Calculated properties

When Cr4Ta2Ge3C3 in C2/c is calculated with DFT-r2SCAN, the formation enthalpy is -0.2 eV atom⁻¹.
We ran r2SCAN+U on Li4Co5SnO12 in C2/m and found that its formation enthalpy is -1.6 eV atom⁻¹.
We ran r2SCAN+U on MoTaCa2O6 in P21/c and found that its formation enthalpy is -3.1 eV atom⁻¹.
We ran DFT-r2SCAN on K3AcB2O6 in P-3m1 and found that its formation enthalpy is -2.6 eV atom⁻¹.
We ran r2SCAN+rVV10 on C14H17NO in P-1 and found that its formation enthalpy is -0.1 eV atom⁻¹.
We ran DFT-r2SCAN on AuNi4N in C2/c and found that its formation enthalpy is 0.1 eV atom⁻¹.
We ran r2SCAN+U on Mo4O24P5 in Cc and found that its formation enthalpy is -2.2 eV atom⁻¹.
We ran DFT-r2SCAN on Pd2MgSr2 in Fdd2 and found that its formation enthalpy is -0.6 eV atom⁻¹.
We ran DFT-r2SCAN on W3Al2O12 in Pbcn and found that its formation enthalpy is -2.6 eV atom⁻¹.
We ran r2SCAN+rVV10 on TaK3Po2Se2 in Fmm2 and found that its formation enthalpy is -1.0 eV atom⁻¹.
When TlUTiTe5 in Pmma is calculated with r2SCAN+rVV10, the formation enthalpy is -0.7 eV atom⁻¹.
When YAuGa6 in P4/mmm is calculated with DFT-r2SCAN, the formation enthalpy is -0.3 eV atom⁻¹.
We ran r2SCAN+rVV10 on C10H11ClO4S in P21 and found that its formation enthalpy is -0.3 eV atom⁻¹.
We ran DFT-r2SCAN on ZnCu3Sc4 in Pmmm and found that its formation enthalpy is -0.3 eV atom⁻¹.
We ran DFT-r2SCAN on Co2ZrHf in Cmcm and found that its formation enthalpy is -0.4 eV atom⁻¹.
We ran DFT-r2SCAN on Ni2ZrLaP2 in P-3m1 and found that its formation enthalpy is -1.2 eV atom⁻¹.
When Ca6PN2I3 in C2/m is calculated with r2SCAN+rVV10, the formation enthalpy is -1.5 eV atom⁻¹.
When SrAg2Au in R3m is calculated with DFT-r2SCAN, the formation enthalpy is -0.4 eV atom⁻¹.
We ran DFT-r2SCAN on AlAu2Sr in Pnma and found that its formation enthalpy is -0.7 eV atom⁻¹.
We ran DFT-r2SCAN on Pd7Fe in Fm-3m and found that its formation enthalpy is -0.1 eV atom⁻¹.
When PtZr6As2 in P-62m is calculated with DFT-r2SCAN, the formation enthalpy is -1.0 eV atom⁻¹.
We ran r2SCAN+rVV10 on NpTl2NaCl6 in C2/m and found that its formation enthalpy is -1.9 eV atom⁻¹.
We ran DFT-r2SCAN on Ga2Cu15Sr2 in R-3m and found that its formation enthalpy is -0.1 eV atom⁻¹.
When RbBa2SbO5 in Immm is calculated with DFT-r2SCAN, the formation enthalpy is -2.3 eV atom⁻¹.